trigonal LuCl$_{3}$ (space group P-31m, no. 162) by r2SCAN meta-GGA => density ρ 3.82 g/cc, energy relative to competing phases -1150 meV per atom, cohesive energy 4.62 eV atom⁻¹ [experiment: LuCl3 (C2/m): density = 4 g/cm³]